| Compound | Space group | Method | Result |
|---|---|---|---|
| Ta2W | I4/mmm | r2SCAN | states at the Fermi level per eV per atom of its element (Ta 5d) 0.71; states at the Fermi level per eV per atom of its element (W 5d) 0.85 |
| ThSn2F8 | C2/m | r2SCAN+rVV10 shifted to the HSE06 gap | onset of direct absorption at 1 per μm 5.76 eV; calculated onset above band gap 0.22 eV; onset of direct absorption at 10 per μm 5.88 eV; direct absorption at 589 nm 0.00 per μm; efficiency of an ideal solar cell 0.5 μm thick by direct absorption 0.0 % |